When the (101) beta-molybdenum digermanide surface (space group I4/mmm) (6.2 Å thick film) is calculated with GGA-PBE, the DOS near EF (about ±0.2 eV) is 0.776 states/eV per atom.